Q: What does r²SCAN+rVV10 with HSE06 band edges give for GeS(001) grown on BaMgF₄(010)?
A: The valence offset (film less substrate) is 5.05 eV and the conduction offset (film less substrate) is -2.72 eV.

Q: What does r²SCAN+rVV10 with HSE06 band edges give for TaON(100) grown on Ca₂Ta₂O₇(100)?
A: The valence offset (film less substrate) is -1.58 eV and the conduction offset (film less substrate) is -2.22 eV.

Task: estimate the r²SCAN+rVV10 with HSE06 band edges result for AlAs(110) grown on Sr₃V₂O₈(011̄5), coincidence cell 2.
Answer: valence offset (film less substrate) 3.53 eV and conduction offset (film less substrate) 0.278 eV

Q: What does r²SCAN+rVV10 with HSE06 band edges give for AlGaAs₂(112) [zincblende (110)] grown on Si(100), coincidence cell 4?
A: The valence offset (film less substrate) is -0.175 eV and the conduction offset (film less substrate) is 0.459 eV.

Task: estimate the r²SCAN+rVV10 with HSE06 band edges result for CuBSe₂(103) grown on hexagonal MoS₂(0001).
Answer: valence offset (film less substrate) 0.388 eV and conduction offset (film less substrate) 1.29 eV

Task: estimate the r²SCAN+rVV10 with HSE06 band edges result for ThCu₂P₂(0001) grown on SnSe₂(0001).
Answer: valence offset (film less substrate) 0.775 eV and conduction offset (film less substrate) -0.145 eV

Q: What does r²SCAN+rVV10 with HSE06 band edges give for Rb₂P₃(011) grown on GdInO₃(101̄0) (remark: 4f levels left out)?
A: The valence offset (film less substrate) is 2.89 eV and the conduction offset (film less substrate) is 0.710 eV.

Q: What does r²SCAN+rVV10 with HSE06 band edges give for CeO₂(111) grown on GaAs(111)B, coincidence cell 2?
A: The valence offset (film less substrate) is -2.50 eV and the conduction offset (film less substrate) is -0.325 eV.

Q: What does r²SCAN+rVV10 with HSE06 band edges give for PbClF(001) grown on Ge(100), coincidence cell 3?
A: The valence offset (film less substrate) is -3.48 eV and the conduction offset (film less substrate) is 0.138 eV.

Task: estimate the r²SCAN+rVV10 with HSE06 band edges result for P63/mmc YCuO2(11-22) on Pbcm CaNb2O4(100), fit 2.
Answer: valence offset (film less substrate) -2.09 eV and conduction offset (film less substrate) -0.257 eV

Q: What does r²SCAN+rVV10 with HSE06 band edges give for MgCN₂(011̄2) grown on MgS(100)?
A: The valence offset (film less substrate) is -1.11 eV and the conduction offset (film less substrate) is 0.0772 eV.

Task: estimate the r²SCAN+rVV10 with HSE06 band edges result for P3221 SiO2(01-11) on Aea2 Si2CN4(100).
Answer: valence offset (film less substrate) -1.99 eV and conduction offset (film less substrate) 0.105 eV

Q: What does r²SCAN+rVV10 with HSE06 band edges give for CaHI(001) grown on TiO₂(100) (P4₂/mnm)?
A: The valence offset (film less substrate) is 1.85 eV and the conduction offset (film less substrate) is 2.38 eV.

Task: estimate the r²SCAN+rVV10 with HSE06 band edges result for Sr₃V₂O₈(0001) grown on rhombohedral Al₂O₃(0001).
Answer: valence offset (film less substrate) 0.503 eV and conduction offset (film less substrate) -2.46 eV

Experimentally, the interface of Si with GaSe has a valence band offset of 0.74 eV (in size, amorphous Si on cleaved GaSe, photoemission) and a conduction band offset of 0.2 eV (in size, amorphous Si on cleaved GaSe, photoemission).
Task: estimate the r²SCAN+rVV10 with HSE06 band edges result for GaSe(0001) (P6₃/mmc) grown on Si(111).
Answer: valence offset (film less substrate) -0.270 eV and conduction offset (film less substrate) 0.408 eV

Q: What does r²SCAN+rVV10 with HSE06 band edges give for Bi₂Se₃(0001) grown on AlNbO₄(001)?
A: The valence offset (film less substrate) is 2.46 eV and the conduction offset (film less substrate) is -2.43 eV.